Computed values

Calculations on the reaction O(surface) + 2 HCl(g) → 2 Cl(surface) + H2O(g) on initially bare α-Al₂O₃(1-102) with 0.8 × 10¹⁴ O atoms/cm² each replaced by 2 Cl (lateral cell area of 1.22 nm²) with rev-vdW-DF2//r2SCAN+rVV10 (remark: not checked against measurements) yield a coverage-averaged reaction energy, 0 → this coverage of -1.03 eV.